Calculated properties

At the r2SCAN molecular dynamics level, one impact of a neutral 5 eV Cl atom on (2×1)-reconstructed silicon (100) surface with one fluorine atom bonded to each dimer atom (incident along the normal, on a line that passes 1.31 Å from Si 2.5 Å below the top and 0.63 Å from Si 3.9 Å below the top, slab at 0 K, depths below the host's highest atom, negative above it) (remark: one trajectory, not a mean) shows an instantaneous depth of the bombarding particle 292.5 fs into the trajectory of -1.52 angstrom. According to r2SCAN molecular dynamics, one impact of a neutral 4 eV Xe atom on bare (111) face of Pt (incidence angle 45° from the surface normal, impact parameters 1.37 and 0.74 Å to two top-layer Pt atoms, slab at 0 K, depth measured from the topmost host atom, positive inward) (remark: one trajectory, not a mean) has an instantaneous depth of the bombarding particle 142.3 fs into the trajectory of -2.14 angstrom, an instantaneous depth of the bombarding particle 172.3 fs into the trajectory of -2.18 angstrom, an instantaneous depth of the bombarding particle 244.3 fs into the trajectory of -2.87 angstrom, an instantaneous depth of the bombarding particle 280.3 fs into the trajectory of -3.27 angstrom, an instantaneous depth of the bombarding particle 316.3 fs into the trajectory of -3.67 angstrom and an instantaneous depth of the bombarding particle 388.3 fs into the trajectory of -4.45 angstrom. According to r2SCAN molecular dynamics, one impact of a neutral 8 eV He atom on bare (100) face of W (incidence along the surface normal, impact parameters of 1.41 Å and 1.74 Å with respect to two first-layer W atoms, surface temperature 0 K, depth counted downward from the top host atom) (remark: one trajectory, not a mean) has an instantaneous depth of the bombarding particle 0.7 fs into the trajectory of -3.22 angstrom, an instantaneous depth of the bombarding particle 4 fs into the trajectory of -2.57 angstrom, an instantaneous depth of the bombarding particle 7.3 fs into the trajectory of -1.92 angstrom, an instantaneous depth of the bombarding particle 10.8 fs into the trajectory of -1.27 angstrom, an instantaneous depth of the bombarding particle 14.6 fs into the trajectory of -0.64 angstrom and an instantaneous depth of the bombarding particle 19.7 fs into the trajectory of -0.07 angstrom. According to r2SCAN molecular dynamics, one impact of a neutral 25 eV Ar atom on bare m-HfO2(-111) surface (incident along the normal, aimed at a point 0.1 Å from the highest Hf atom, on a line that passes 1.69 Å from O at the top and 0.10 Å from Hf 0.9 Å below the top, slab at 0 K, depths below the host's highest atom, negative above it) (remark: one trajectory, not a mean) has an instantaneous depth of the bombarding particle 1.2 fs into the trajectory of -3.52 angstrom, an instantaneous depth of the bombarding particle 7.1 fs into the trajectory of -2.87 angstrom, an instantaneous depth of the bombarding particle 13 fs into the trajectory of -2.22 angstrom, an instantaneous depth of the bombarding particle 19 fs into the trajectory of -1.57 angstrom, an instantaneous depth of the bombarding particle 25.2 fs into the trajectory of -0.93 angstrom and an instantaneous depth of the bombarding particle 31.1 fs into the trajectory of -0.60 angstrom.